Simulation summary

Within HSE, SrCeHg$_{2}$ in P4/mmm is found to have a D(E) averaged from about 0.4 eV below to about 0.4 eV above E$_{F}$ of 0.543 states/eV per atom, a spin polarization P close to the Fermi level of 1.09 % and a maximum site-projected spin moment of 1.017 Bohr magnetons. Within SOGGA, SnB$_{2}$TiSe$_{6}$ in R$\bar{3}$ (remark: doubtful: the gap is so narrow that the bands may be crossed or inverted) is found to have a calculated E$_{gap}$ of 0.07 eV. Within r²SCAN, YInSe$_{2}$ in Amm2 is found to have a G$_{VRH}$ of 36.29 GPa, an isotropic Young's modulus in the Voigt–Reuss–Hill (VRH) scheme of 91.02 GPa, an isotropic Poisson ratio (VRH) of 0.254, an isotropic aggregate V$_{P}$ of 4.218 km/s, a transverse sound velocity v$_{t}$ of the polycrystalline aggregate of 2.422 km/s and a θ$_{D}$ from the mean sound velocity of 276.6 K. BiSbV$_{2}$O$_{8}$ in P2 ((100)-plane biaxial strain: +4.5%) was studied in HISS+SOC, where its calculated E$_{gap}$ equals 3.91 eV. Within GGA-PBEsol, LaAuCo2 in R3m is found to have an isotropic aggregate V$_{P}$ of 3.805 km/s, a transverse sound velocity v$_{t}$ of the polycrystalline aggregate of 1.818 km/s and a θ$_{D}$ from the mean sound velocity of 229.2 K. Pb3MgS2Se2 in R-3m was studied in r²SCAN, where its lowest Γ-point phonon frequency excluding acoustic modes (imaginary reported as negative) equals 37.49 cm^-1. ordered GeS$_{0.2}$Se$_{0.4}$Te$_{0.4}$ in I4mm was studied in MACE-MPA-0 (machine-learned potential) (remark: without LO-TO splitting), where its top zone-centre optical mode equals 237 cm^-1. Within DFT-LDA, ordered ZnTe$_{0.75}$Se$_{0.25}$ in Amm2 is found to have an average electron effective mass of 0.09 m_0.